Calculated properties

W on In's site next to interstitial H in InGaZnO4 (P2/m) (with its cations ordered, on the In site with 6 O neighbours at a mean 2.19 Å, net spin 1 μB at charge +3 and 2 μB at charge +2) was studied in HISS (remark: the pair isn't bound at some charges), where its ΔQ in the one-dimensional configuration coordinate diagram (+3/+2) equals 1.96 amu^½ Å and its maximum atomic displacement between charge states +3 and +2 equals 0.09 Å. Ir_Hf in baddeleyite-type hafnium dioxide (total magnetic moment 0 μB for q = +1 and 1 μB for q = 0) was studied in HSE06 hybrid DFT (remark: the spin is unsure), where its ΔQ in the one-dimensional configuration coordinate diagram (+1/0) equals 3.94 amu^½ Å and its maximum atomic displacement between charge states +1 and 0 equals 0.41 Å. Within HISS, As_Si in beta-silicon nitride (total magnetic moment 0 μB for q = +1 and 1 μB for q = 0) (remark: one charge is never the lowest (negative U)) is found to have a ΔQ in the one-dimensional configuration coordinate diagram (+1/0) of 2.10 amu^½ Å and a maximum atomic displacement between charge states +1 and 0 of 0.23 Å. Cl_Si in diamond cubic silicon (Fd-3m, #227) (total magnetic moment 0 μB for q = +1 and 1 μB for q = 0) was studied in r2SCAN meta-GGA (remark: the spin is unsure; may be a broken-symmetry spin state), where its ΔQ in the one-dimensional configuration coordinate diagram (+1/0) equals 2.66 amu^½ Å and its maximum atomic displacement between charge states +1 and 0 equals 0.37 Å.